Simulation summary

* Ba3In2Sn2 in Immm: DFT (r2SCAN) E_form -0.75 eV/atom
* ordered PbBr0.5Cl1.5 in No. 12: r2SCAN+rVV10 E_form -1.29 eV/atom
* NbCu3Te2Se2 in No. 35: DFT (r2SCAN) E_form -0.48 eV/atom
* Al2CuAsSe2 in No. 119: HSE06+D3 E_form -0.67 eV/atom